Simulation summary

## [Zn(C6H18N4)(H2O)2]2+ (solvent: water), distorted octahedral, singlet, ligand bound by 4 amine N; ligand, in any protonation state: triethylenetetramine
ωB97M-V/SMD//B3LYP-D4 with no outer waters results
min. WBO(Zn–N_amine): 0.12
largest Zn–N(amine) Wiberg bond index of the ligand: 0.16
Zn–O_w Wiberg bond index (min): 0.06
largest Zn–O(water) Wiberg bond index: 0.08